Q: What does PET-OMat-S (machine-learned potential) give for trigonal Nb-W-Mo compound Nb4W2Mo3 [P-3m1] ((0001) in-plane biaxial strain of +0.5%)?
A: The average volume per atom is 17 Å3/atom.